First-principles data

- CoRu₃Ca₂B₄ (P4̄m2, tetragonal), carbon incorporated on the boron sublattice (next to 4 Ru), 1 out of 16: DFT-PBEsol DOS within ~0.4 eV of E_F 0.481 states/eV per atom
- Mg4LaZn8 (C2/m): hybrid DFT (HSE06) DOS within ~0.4 eV of E_F 0.237 states/eV per atom
- MgSc4In3 (Pmma), Zr substituting for Sc (site 2 of 2), 1 in 16: DFT-PBEsol DOS within ~0.4 eV of E_F 0.832 states/eV per atom
- AlPd (P2₁3, cubic): optB88-vdW DOS within ~0.4 eV of E_F 0.269 states/eV per atom
- HgCdAs₄ (F222, orthorhombic): r2SCAN+D4 DOS within ~0.4 eV of E_F 0.084 states/eV per atom
- Al₆Pt₄Ba (P6̄m2, hexagonal), neutral aluminum vacancy (11-fold site), 33-atom simulation cell: DFT (r2SCAN) DOS within ~0.4 eV of E_F 0.365 states/eV per atom
- ZrMg₁₄Ca (P6̄m2, hexagonal), neutral magnesium vacancy (next to 1 Ca, 10 Mg and 1 Zr), 32-atom simulation cell: DFT (LDA) (remark: doubtful) DOS within ~0.4 eV of E_F 0.536 states/eV per atom
- AgHfGe₂ (P4/nmm, tetragonal): r2SCAN-L DOS within ~0.4 eV of E_F 0.389 states/eV per atom